Compound	System	Method	Remark	Minimum nonbonded Pt(ads)···H(surf) distance [Å]	Largest Δd(Pt-C) on adsorption [Å]
Pt(MeCp)Me3 adsorbed on Si0.5Ge0.5(100), with OH on each dimer's Si and H on its Ge, on alternate sides of the row	coverage 0.82 per nm², intact	r²SCAN+rVV10	one random arrangement of the alloy	2.57	-0.029